Computed values

According to LAK on r2SCAN geometries, an O atom (bonded to 3 In and 1 Ga; to 2 In and 1 Ga without the defect; 3.03 Å from the defect) at interstitial H (charge -1; as a hydroxyl; nearest metals In at 2.5 Å, In at 2.7 Å, In at 2.8 Å, In at 3.2 Å and In at 3.3 Å) in amorphous 4:1:1 indium-gallium-zinc oxide (remark: such values missed their lab check; a learned potential made the glass; metals trap two of the electrons, and in HSE06 such forms are almost never as stable as charge +1; includes a lasting rearrangement of the glass) has a ¹⁷O C_Q of -1.46 MHz.
At the HSE06 on r2SCAN geometries level, an O atom (bonded to 3 In and 1 Ga at 1.90 to 2.36 Å) in amorphous In-Ga oxide (In:Ga = 2:1) (defect-free, quenched sample 3) (remark: such values missed their lab check; a learned potential made the glass) shows a ¹⁷O C_Q of -1.34 MHz.